Crystal, System, Functional, Remark, Result
surface reaction in which Ir(cod)(Cp)* and O* give Ir(cyclo[CH2CH2CHCHCH2CHCHCH])(Cp)* and OH* on an Ir(100) slab, "cod: 1,5-cyclooctadiene", RPBE//rev-vdW-DF2, "this method puts whole depositions too far uphill; an adsorbate's ring lies on the surface, and has nearly left its metal", reaction energy for separately adsorbed reactants and products -1.72 eV
otherwise bare Si(001)-(2×1), "reaction SiH2Cl* → SiH2* + Cl* (decomposition of an adsorbed fragment; the group's Cl moves to a surface Si atom that is three or more bonds from its site, and its Si atom bonds to a surface Si atom that is two bonds from its site) at the two atoms of one dimer (Ge-SiH2Cl and Ge-Cl), surface cell area 2.36 nm²", RPBE//r2SCAN+rVV10, "not checked against measurements; a state with two lone dangling bonds may have a lower, spin-polarized form; the reference surface relaxed to a lower form", reaction energy -0.28 eV
splitting of surface-bound CH3OH into surface-bound CH2OH and one hydrogen adatom on rhodium (211) precovered with methylcyclopentadienyl at an areal density of 1.7 nm⁻², 1.78 nm² surface supercell, RPBE//rev-vdW-DF2, not checked against measurements; the layer has a lower arrangement that the search missed, reaction energy for separately adsorbed reactants and products -0.11 eV
"*HCHO → *CH2 + *O on PF3*-precovered Mo(110), 3.6 PF3* nm⁻²", 1.12 nm² surface supercell, RPBE//rev-vdW-DF2, not checked against measurements, reaction energy for separately adsorbed reactants and products -1.73 eV
CH3CH2I* decomposition to C2H5* and I* on the (0001) face of ruthenium carrying 2.5 acetylacetonate groups per square nanometer, "1.59 nm² cell, acac: acetylacetonate", r2SCAN+rVV10//rev-vdW-DF2, not checked against measurements, reaction energy for separately adsorbed reactants and products -0.85 eV
reaction O2* → 2 O* on Al/Cu-terminated η2-CuAl(001) (axes b < c < a), -, rev-vdW-DF2, not checked against measurements, reaction energy for separately adsorbed reactants and products -3.96 eV
the reaction Si3H8* → SiH3SiH2* + SiH3* on Si-terminated IrSi(011) (axes b < a < c) precovered with 4.4 PF3 per nm², 1.57 nm² cell, rev-vdW-DF2, not checked against measurements; the surface itself rearranges; a bond is so stretched that an adsorbate may be little more than its pieces; an adsorbed state may be short-lived, reaction energy for separately adsorbed reactants and products -0.79 eV
surface reaction Si2H6* + Cl* ⟶ SiH3SiH2* + HCl* over Si-terminated NiSi2(111) with 8.7 nm⁻² of preadsorbed Cl, 1.15 nm² surface supercell, RPBE//rev-vdW-DF2, "not checked against measurements; the surface itself rearranges; the layer rearranges into a higher form than its reference, and a lower one may exist", reaction energy for separately adsorbed reactants and products 0.96 eV